Simulation summary

With r2SCAN (on a learned potential's structures, which DFT didn't relax again where its forces were small, with any size correction from that potential's own relaxations), we obtain for Ag$_{24}$Sb$_7$PS$_{32}$ in Cm, #8 (ion: Ag, by: vacancy, directions: 1) a V_Ag hopping barrier E$_{mig}$ for the easiest percolating pathway of 0.43 eV.
With r2SCAN (on a learned potential's structures, which DFT didn't relax again where its forces were small, with any size correction from that potential's own relaxations), we obtain for Ag$_2$Mo$_2$O$_7$ in P-1, #2 (ion: Ag, by: vacancy, directions: 1) (remark: here with no correction for the supercell's size) a V_Ag hopping barrier E$_{mig}$ for the easiest percolating pathway of 0.43 eV.